Formula  Space group  System  Functional  Remark  Result
ZrO2(-111) (monoclinic, hydroxylated, bridging OH at 4.5 nm⁻²)  -  surface Zr atom (bonded to 6 O; 1.8 Å below the adsorbate-free surface's top heavy atom) beside intact adsorbed Ta(NMe2)5, 0.75 nm⁻² coverage  r2SCAN ΔSCF on r2SCAN+rVV10 geometries  its lab check passed, but had no case like this; its calibration, in a metal, may not carry over; at best metastable, as a reacted form is lower; a bond of the surface opens; less sure, as electrons probably drifted into a level that the hole pulls down; less sure for a transition metal in a compound  Zr 3d5/2 binding energy (referenced to the vacuum level of the adsorbate-free surface, calibrated to one measured line) 186.04 eV
monoclinic HfO2  P21/c  Sc_Hf–S_O, charge +3, on the O site with 3 Hf at 2.04 to 2.14 Å, atom: S with 2 O at 1.64 to 1.65 Å, 1 Sc at 2.48 Å and 4 Hf at 2.64 to 3.14 Å, part of the defect  r2SCAN ΔSCF  such values missed their lab check, which had only other elements  ΔEB(S 2p) relative to S_O (q = 0) 5.54 eV; initial-state S 2p binding-energy shift with respect to the S_O defect with charge 0 5.33 eV; final-state component of the S 2p CLS (vs. S_O with q = 0) 0.21 eV
aluminum phosphide AlP  F-43m  Si_P at the P core of the 30° Shockley partial dislocation, Burgers vector 1/6⟨112⟩, line along ⟨110⟩, glide plane (111), core structure: glide set, with its core atoms paired along the line, one defect per 15.5 Å of line  DFT (r2SCAN)  -  nearest-neighbour distance of Si in the bulk, charge state -1 2.38 Å; Löwdin partial charge of Si in the bulk for the -1 charge state -0.44 e
AbC BaC-stacked PtSSe on HfS2, with PtSSe ordered S-Pt-Se from the bottom  -  sites labeled bottom to top, uppercase for anions and lowercase for cations, strained to the same lattice parameter  HSE06-D3(BJ) on r2SCAN+rVV10 geometries  not checked against measurements; sensitive to the layer spacing, which this method didn't relax  energy difference relative to the AbC AcB stacking configuration 6.65 meV per unit cell
uptake of one H3PO4 by [Ta(HPO4)(OH)4(H2O)]⁻ in water, releasing 2 H2O and forming [Ta(HPO4)(H2PO4)(OH)3]⁻  -  ligand, in any protonation state: phosphate  ωB97M-V/SMD//B3LYP-D4 with 12 explicit outer waters plus a DLPNO-CCSD(T) correction found without them  not checked against measurements, and ωB97M-V/SMD's mean absolute error on binding constants is 2.5 log units  log_10 K (25 °C) 5.7
zinc sulfide ZnS  P63mc  wurtzite phase  DFT (r2SCAN)  -  cell parameter a 3.808 Å; c lattice constant 6.251 Å
a-In-Zn-O (cation ratio In:Zn = 1:3)  -  Zn atom (neighbours O at 1.93 and 1.93 Å; H at 1.66 Å; nearest metal Zn at 2.58 Å; 1.64 Å from the defect) at an O vacancy holding one H (charge 0; as H on metal; the missing O was bonded to 1 In and 3 Zn; nearest metals Zn at 1.6 Å, In at 2.1 Å, Zn at 2.1 Å, Zn at 2.1 Å and Zn at 3.1 Å)  LAK on r2SCAN geometries  not checked against measurements; a learned potential made the glass; it may ionize in a larger cell; the isotropic part lacks core polarization; this form is never the stable one in HSE06  contact hyperfine coupling to the Zn-67 nucleus 110 MHz; ⁶⁷Zn hyperfine tensor eigenvalue closest to zero 99.0 MHz; intermediate-magnitude principal value of the ⁶⁷Zn hyperfine tensor 102 MHz; largest-magnitude principal value of the ⁶⁷Zn hyperfine tensor 128 MHz
the reaction SiH3CH3* → SiH2CH3* + H* on Si-terminated CoSi2(111) precovered with 3.6 CO per nm²  -  1.12 nm² cell  RPBE//rev-vdW-DF2  any barrier to entering the layer is left out  transition-state energy relative to the gas-phase reactant 0.89 eV
bare Ti(0001) surface  -  reaction Ti(NMe2)4 → Ti(NMe2)3* + NMe2* (dissociative adsorption), surface supercell of 1.19 nm²  r2SCAN+rVV10  this method missed its lab check on barriers; a higher saddle may lie on the way; its electronic state is in doubt; r2SCAN+rVV10's magnetism here may be an artefact; the saddle covers only a later part of the step  barrier height with respect to the start of the path 0.05 eV; overall energy barrier (largest rise from any state to a later one) 0.05 eV
hydroxylated rutile SnO2(110), with 4.7 terminal OH and 4.7 bridging OH per nm²  -  reaction O-Ga(NMe2)2* + H2O → O-Ga(NMe2)(OH)* + HNMe2 (co-reactant's ligand exchange; following O-H* + Ga(NMe2)3 → O-Ga(NMe2)2* + HNMe2; the grafted Ga is bonded to one O and one OH of the surface), 1.29 nm² cell  RPBE//r2SCAN+rVV10  not checked against measurements; sensitive to the slab's thickness; the reference surface relaxed to a lower form; the starting surface has a lower form; the surface rearranged as it relaxed  energy cost of desorbing the gaseous product from the surface 0.90 eV
VSi2  P6222  randomly placed Si vacancies, 5.8 per 100 lattice sites, or 9% of the Si sites, begun with parallel moments  LDA on PBEsol geometries  -  mean absolute value of the on-site magnetic moments mi 0.00 μ_B; largest local magnetic moment magnitude 0.00 μ_B
GaSb(110) surface without adsorbates  -  reaction Zn (adatom) + Ga (top layer) → Zn (top layer) + Ga (adatom) (incorporation of an adatom), surface supercell of 1.58 nm²  r2SCAN+rVV10  not checked against measurements; includes a rearrangement of the surface  E_inc (negative = favorable) -0.20 eV
a-In-Ga-O (cation ratio In:Ga = 2:1)  -  O atom (bonded to 1 In and 2 Ga; 2.67 Å from the defect) at two interstitial H from a split H2 (charge 0; as one H on metal and a hydroxyl; the metals nearest to either H are In at 1.7 Å, Ga at 2.5 Å, In at 2.7 Å, In at 2.8 Å and In at 3.0 Å)  DFT (r2SCAN)  such values missed their lab check; a learned potential made the glass  NQCC C_Q for ¹⁷O 5.49 MHz; quadrupolar asymmetry parameter ηQ 0.61
α-Al2O3(1-102) (initially bare) at a coverage of 8.2 HBr/nm²  -  cell area 1.22 nm²  r2SCAN+rVV10  a rebuilt layer, which a real surface needn't reach; from a provisional projection  average O-Al back-bond ICOHP before surface modification (bonds that stay intact, surface O that receives 1 added H) -5.21 eV; bond-averaged ICOHP for intact back bonds from surface O with 1 added H to neighboring Al, after modification -4.11 eV
clean InP(001)-2×4 with mixed dimers  -  reaction Si2H6(g) → SiH3* + SiH3* (dissociative adsorption; SiH3 goes to the P atom and SiH3 to the In atom) at the two atoms of one dimer (bare In and bare P), 2.77 nm² cell  rev-vdW-DF2//r2SCAN+rVV10  not checked against measurements; the path's product lies well above the lowest  E_rxn (product vs. separated reactants) 0.02 eV
H/ZrN(100) with 7.2 H atoms nm⁻² adsorbed on the originally clean surface  -  removal of one surface atom as Zr(g), cell area 0.84 nm²  rev-vdW-DF2//r2SCAN+rVV10  not checked against measurements; a rebuilt layer, which a real surface needn't reach; an upper bound  removal energy of the most easily removed site found, with surface species providing any ligands 9.38 eV
a-Al2O3/a-InGa3Zn2O8 stack  -  O atom (bonded to 3 Al at 1.75 to 1.96 Å; 2.3 Å from the defect's centre; 5.4 Å into the amorphous Al2O3 from the other interface) at an O vacancy (charge +2; 5.2 Å into the amorphous Al2O3 from the interface) in a stack  r2SCAN ΔSCF on HSE06 geometries  atoms' shifts narrowly missed their lab check; one small model of the interface  ΔEB(O 1s) referenced to the average line position inside the a-Al2O3 layer without the defect 0.89 eV
reaction MoCp(CO)2(NO)* → Mo(cyclo[CCHCHCHCH])(CO)2(NO)* + H* on Mo(321) precovered with 10.8 H per nm²  -  A = 1.67 nm²  RPBE//rev-vdW-DF2  -  transition-state energy relative to the gas-phase reactant 0.35 eV; transition-state destabilisation relative to the clean surface, both energies referenced to the gas (positive = less stable) 2.24 eV
acetylacetone (enol) adsorbed on fluorinated rutile GeO2(110), with 5.6 terminal F and 5.6 bridging F per nm²  -  non-dissociative adsorption, θ = 0.93 nm⁻²  r2SCAN+rVV10  the gap nearly closes, so it's sensitive to the cell and method  distortion energy of the surface on adsorption 0.02 eV; molecular deformation energy on adsorption 0.01 eV; adsorbate-surface interaction energy E_int at the adsorbed geometry -0.64 eV; nonlocal vdW term of the adsorption energy -0.36 eV
the reaction SiH3Cl* → SiH3* + Cl* on Si-terminated HfSi(210) (axes b < c < a)  -  -  harmonic transition-state theory on r2SCAN+rVV10//rev-vdW-DF2  the same calculation in rev-vdW-DF2 missed its lab check on barriers; it probably has a faster way to split  lg(k_fwd/s⁻¹) at 200 °C 12.4; lg(k_fwd/s⁻¹) at 300 °C 12.5; lg(k_fwd/s⁻¹) at 400 °C 12.5; log10 kb (s⁻¹ per site, unit coverages) at 300 °C 7.9; log10 of the reactive sticking coefficient at 300 °C 0.0
the reaction Ni(EtCp)* → Ni(cyclo[C(CHCH3)CHCHCHCH])* + H* on Al-terminated Ni2Al3(10-11)  -  -  harmonic transition-state theory on rev-vdW-DF2  this method missed its lab check on barriers  lg(k_fwd/s⁻¹) at 200 °C 3.1; lg(k_fwd/s⁻¹) at 300 °C 4.9; lg(k_fwd/s⁻¹) at 400 °C 6.1; log10 kb (s⁻¹ per site, unit coverages) at 300 °C 2.8
N on Si's site near the interface of Si4O5N2 on Si(001)  -  2.1 Å into the Si from interface 1  DFT (r2SCAN)  one site in one model; one charge is only metastable; includes a wider rearrangement of the stack; the same calculation in HSE06 missed its lab check  Et − Ev (0/-1), Si 0.88 eV
a 4-atom Zn cluster on monolayer MoTe2  -  lowest flat-lying form  r2SCAN+rVV10  -  minimum Zn-Zn interatomic distance in the cluster 2.57 Å; min. distance to a surface tellurium atom 3.09 Å; Bader charge transfer from the cluster to the support (positive when the cluster loses electrons) 0.23 e; Hirshfeld-partitioned net spin moment on the supported cluster 0.0 μ_B; binding energy of the cluster to the surface, relative to the free cluster in the same frozen geometry (positive if bound) 1.40 eV
the reaction POF3* → PF2O* + F* on Pt(111)  -  -  RPBE//rev-vdW-DF2  the saddle is mainly another motion than the bond's breaking  transition-state energy relative to the gas-phase reactant 1.36 eV
Q³ α-cristobalite SiO2(101) surface (4.9 SiOH nm⁻²)  -  band of the N-H stretch of NH bonded to Hf and N (one mode per cell) at the reacting site after the step O-HfCl3* + Me2NNH2 → O-HfCl2(NHNMe2)* + HCl (earlier: HfCl4 binds at O-H and loses Cl as HCl), simulation cell of 1.6 nm²  DFT (PBEsol)  not checked against measurements; the product may have lower forms; rough, from few k-points  IR intensity per cell summed over both in-plane directions 6.8 km/mol
gaseous Cr(CO)4(NCMe)  -  name: (acetonitrile)tetracarbonylchromium  ωB97M-V without VV10//ωB97X-D3(BJ)  not checked against measurements  mean electronic polarisability at zero frequency 20.1 Å^3
amorphous indium gallium zinc oxide with an atomic ratio of In:Ga:Zn = 2:1:3  -  O atom (neighbours Ga at 1.85 Å (which has 4 O), In at 2.19 Å (6 O), In at 2.24 Å (6 O), In at 2.39 Å (6 O)), pristine structure from quench run 1, 1 eV line broadening, absolute energy scale set by the measured peak of ZnO  r2SCAN with half a core hole  not checked against measurements; a learned potential made the glass  σ_peak (O K-edge absorption, 1st of 3 peaks) 1.27 Mb; peak absorption cross section at the oxygen K edge (2nd peak out of 3) 1.09 Mb; photoabsorption cross-section σ at the 3rd of 3 O K-edge peaks 0.84 Mb
ordered Ga0.125Al0.875N  Cm  Re_Ga, ordered alloy, under the most favorable growth conditions for the defect, Δμ_Re = 0 eV and Δμ_Ga = -0.27 eV relative to the elemental phases  r2SCAN with HSE06 band edges  an unsure finite-size correction; not checked against measurements  defect formation energy of the +4 charge state for EF at the valence band edge -1.38 eV; defect formation energy of the +3 charge state for EF at the valence band edge -1.25 eV; defect formation energy of the -3 charge state for EF at the valence band edge 19.82 eV; defect formation energy of the -4 charge state for EF at the valence band edge 25.60 eV
tungsten nitride WN  Pm-3m  Be_i  DFT (r2SCAN)  not checked against measurements  solution energy of Be relative to bulk Be -1.05 eV
F at the Σ9 (114)[1-10] symmetric tilt grain boundary in bcc W  -  interstitial, 4.69 solute atoms per nm²  DFT (r2SCAN)  the solute changed the boundary's structure  nearest-neighbor F-W distance (shortest) 2.08 Å; net atomic charge of the F solute from Bader analysis -0.81 e; additional expansion perpendicular to the boundary plane vs. the clean boundary 0.45 Å
CHCHCCHCHC* fragmentation step giving CHCHCCH* + CHC* on an Rh(100) slab  -  -  harmonic transition-state theory on rev-vdW-DF2  this method missed its lab check on barriers  lg(k_fwd/s⁻¹) at 200 °C 2.6; lg(k_fwd/s⁻¹) at 300 °C 4.5; lg(k_fwd/s⁻¹) at 400 °C 5.8; log10 kb (s⁻¹ per site, unit coverages) at 300 °C 1.9
MgO  Fm-3m  N on O's site, net spin 1 μB at charge 0 and 0 μB at charge -1  DD-r2SCAN  such values missed their lab check  emission FWHM at 0 K for electron capture in charge state 0 0.74 eV